Computed values

1. MgAg2In in P4/mmm: r²SCAN plasma energy ħω_p 7.31 eV, Fermi velocity vF (rms) 12.2 ×10⁵ m/s, ρλ 11.9 ×10⁻¹⁶ Ω m², lowest plasma frequency ωp 6.56 eV, largest principal plasma frequency 7.66 eV, ρλ product along the best axis 11.1 ×10⁻¹⁶ Ω m²
2. Pd2S3 in No. 63: r2SCAN+rVV10 hydrostatic pressure coefficient of the energy gap -29.7 meV/GPa, theoretical ∂Eg/∂(ln V) 0.85 eV, theoretical rate of change of the minimum vertical gap with the natural logarithm of volume 2.62 eV, modulus of hydrostatic compression 28.5 GPa
3. HfFeSb in P-62m: r²SCAN per-atom electron population of the occupied Sb(5p) states 3.7, centroid of the occupied Sb 5p PDOS (EF = 0) -4.72 eV
4. Ti4Mo5 in No. 12: r²SCAN optical absorption per unit volume of a small spherical particle in water between 400 and 700 nm 10 μm²/μm³, optical absorption per unit volume of a small spherical particle in water between 700 and 1350 nm 4.1 μm²/μm³
5. KTlAsSe3 in Pmmn: r2SCAN+rVV10 optical absorption per unit volume of a small spherical particle in water between 400 and 700 nm 6.9 μm²/μm³, optical absorption per unit volume of a small spherical particle in water between 700 and 1350 nm 11 μm²/μm³
6. LaSnSb3 in No. 57: r2SCAN+rVV10 formation enthalpy -0.53 eV/atom
7. Y3Fe5O12 in Ia-3d: r2SCAN+U DOS effective mass md* of the conduction band 0.71 m_e, conduction-band effective DOS at room temperature 1.5e+19 per cm³, energy of the next same-spin conduction band above the lowest conduction band 0.57 eV, separation between the spin-up and spin-down conduction band minima 0.60 eV, mh 1.7 m_e, effective hole mass for density of states calculations 2.0 m_e
8. Ta2NbRh3 in P4/mmm: r²SCAN Ta–Rh nearest-neighbor distance 2.76 Å, Nb–Rh nearest-neighbor distance 2.80 Å
9. CmPN2 in C2/c: r²SCAN P–N nearest-neighbor distance 1.60 Å, closest curium–nitrogen separation 2.44 Å
10. Ca4Zn2Ga in No. 166: r²SCAN volume per atom 27.8 Å3/atom
11. FeGeSbO6 in No. 102: r2SCAN+U stiffness coefficient c11 289 GPa, stiffness coefficient c12 180 GPa, stiffness coefficient c13 155 GPa, stiffness coefficient c33 483 GPa, stiffness coefficient c44 121 GPa, stiffness coefficient c66 219 GPa
12. La2Ir3Sn in No. 166: r²SCAN resistivity–mean free path product along the worst axis 16.8 ×10⁻¹⁶ Ω m²